Calculated properties

With r2SCAN + spin-orbit coupling, we obtain for electrons in Cu2Te2Se5 in C2/m (remark: The undoped crystal's own electrons and holes change the coefficient by 10 μV/K or more up to 10²⁰ per cm³ at 300 K, up to 10²¹ at 600 K and up to 10²¹ at 900 K, and the second set's often at heavier doping and lower temperature too. Those values, of which some even have their sign reversed, hang on the overlap, and on giving electrons and holes the same relaxation time. r2SCAN can close a real gap) a thermopower S with 1e+18 carriers/cm³ at 600 K of 15 uV/K, a thermopower S with 1e+19 carriers/cm³ at 600 K of 14 uV/K, a thermopower S with 1e+20 carriers/cm³ at 600 K of 5 uV/K and a thermopower S with 1e+21 carriers/cm³ at 600 K of -45 uV/K.

Calculations on electrons in Cu2HgGeSeS3 in Cm with HSE06 + spin-orbit coupling yield a thermopower S with 1e+18 carriers/cm³ at 600 K of -329 uV/K, a thermopower S with 1e+19 carriers/cm³ at 600 K of -152 uV/K and a thermopower S with 1e+20 carriers/cm³ at 600 K of -61 uV/K.